Simulation summary

P-3m1 La2O2S(0001) on I4/mmm Ca4As2O(101)
functional: r2SCAN+rVV10
work per unit area to separate the interface into two free surfaces: 0.82 J/m2
shortest interatomic distance across the interface: 2.18 angstrom
potential step due to the interface dipole: 0.27 eV

MgF<sub>2</sub> (100) (rutile type)/Ga (010) interface
functional: r2SCAN+rVV10
interfacial separation: 2.57 angstrom